Computed values

DFT-r2SCAN run on hexagonal Hf₂V₂Zn₃ (P6/mmm, #191) finished: max. atomic moment = 1.42 Bohr magnetons, saturation magnetisation μ_0M_s = 0.00 T, abs((N_↑ − N_↓)/(N_↑ + N_↓)) at EF = 0.00 %, lowest energy among non-FM spin configurations, referenced to FM = -122.2 meV per magnetic atom
DFT-r2SCAN run on hexagonal Ni₂VSi (P6₃/mmc, #194) finished: max. atomic moment = 0.99 Bohr magnetons, saturation magnetisation μ_0M_s = 0.00 T, abs((N_↑ − N_↓)/(N_↑ + N_↓)) at EF = 0.00 %, lowest energy among non-FM spin configurations, referenced to FM = -16 meV per magnetic atom
DFT-r2SCAN run on monoclinic Fe₂Pd₄SeS₃ (Cm, #8) finished: max. atomic moment = 2.48 Bohr magnetons, lowest energy among non-FM spin configurations, referenced to FM = -148 meV per magnetic atom
DFT-r2SCAN run on ScMn3Si (Cmcm) finished: max. atomic moment = 3.65 Bohr magnetons, saturation magnetisation μ_0M_s = 0.00 T, abs((N_↑ − N_↓)/(N_↑ + N_↓)) at EF = 0.00 %
DFT-r2SCAN run on LiMnSe2 (Pbcn) finished: max. atomic moment = 3.97 Bohr magnetons, saturation magnetisation μ_0M_s = 0.63 T, abs((N_↑ − N_↓)/(N_↑ + N_↓)) at EF = 100 %, lowest energy among non-FM spin configurations, referenced to FM = 64 meV per magnetic atom
DFT-r2SCAN run on monoclinic Al₂RhO₅ (P2₁/c, #14) (remark: the magnetic order is undecided) finished: max. atomic moment = 0.39 Bohr magnetons, saturation magnetisation μ_0M_s = 0.13 T, abs((N_↑ − N_↓)/(N_↑ + N_↓)) at EF = 25 %
r²SCAN+U+rVV10 run on monoclinic SnVF₄ (C2/m, #12) (remark: the magnetic order is undecided) finished: max. atomic moment = 1.77 Bohr magnetons, saturation magnetisation μ_0M_s = 0.27 T, abs((N_↑ − N_↓)/(N_↑ + N_↓)) at EF = 66 %, lowest energy among non-FM spin configurations, referenced to FM = 2 meV per magnetic atom
r²SCAN+U run on monoclinic VMo₂O₅ (Cc, #9) finished: max. atomic moment = 1.69 Bohr magnetons, saturation magnetisation μ_0M_s = 0.25 T, lowest energy among non-FM spin configurations, referenced to FM = -18 meV per magnetic atom
DFT-r2SCAN run on rhombohedral Ti₄FeNi₃Pb₃Bi (R3m, #160) finished: max. atomic moment = 2.12 Bohr magnetons, saturation magnetisation μ_0M_s = 0.00 T, abs((N_↑ − N_↓)/(N_↑ + N_↓)) at EF = 0.00 %, lowest energy among non-FM spin configurations, referenced to FM = -10 meV per magnetic atom
r²SCAN+U run on Mg5V3O8 (R-3m) finished: max. atomic moment = 2.20 Bohr magnetons, saturation magnetisation μ_0M_s = 0.00 T, lowest energy among non-FM spin configurations, referenced to FM = -184 meV per magnetic atom
DFT-r2SCAN run on CoZn2In (P42/mnm) finished: max. atomic moment = 1.20 Bohr magnetons, saturation magnetisation μ_0M_s = 0.17 T, abs((N_↑ − N_↓)/(N_↑ + N_↓)) at EF = 96 %, lowest energy among non-FM spin configurations, referenced to FM = 39 meV per magnetic atom
r²SCAN+U run on CaMn₂O₄ marokite finished: max. atomic moment = 3.30 Bohr magnetons, saturation magnetisation μ_0M_s = 0.00 T, lowest energy among non-FM spin configurations, referenced to FM = -33 meV per magnetic atom; vs lab value: ordered moment = 3.6 μB (orthorhombic, for Mn, 4.2 K)
r²SCAN+rVV10 run on BiIr2O7 (Aea2) (remark: the magnetic order is undecided) finished: max. atomic moment = 0.59 Bohr magnetons, saturation magnetisation μ_0M_s = 0.03 T, abs((N_↑ − N_↓)/(N_↑ + N_↓)) at EF = 9 %, lowest energy among non-FM spin configurations, referenced to FM = -8 meV per magnetic atom
r²SCAN+rVV10 run on orthorhombic Rb₂CuS₂ (Immm, #71) finished: max. atomic moment = 0.34 Bohr magnetons, saturation magnetisation μ_0M_s = 0.00 T, lowest energy among non-FM spin configurations, referenced to FM = -42 meV per magnetic atom
DFT-r2SCAN run on monoclinic Ba₄CuN₃ (C2/m, #12) finished: max. atomic moment = 0.24 Bohr magnetons, saturation magnetisation μ_0M_s = 0.00 T, abs((N_↑ − N_↓)/(N_↑ + N_↓)) at EF = 0.00 %, lowest energy among non-FM spin configurations, referenced to FM = -28 meV per magnetic atom
DFT-r2SCAN run on Cr3Mn3In2 (P4/mmm) finished: max. atomic moment = 3.86 Bohr magnetons, saturation magnetisation μ_0M_s = 0.00 T, abs((N_↑ − N_↓)/(N_↑ + N_↓)) at EF = 2 %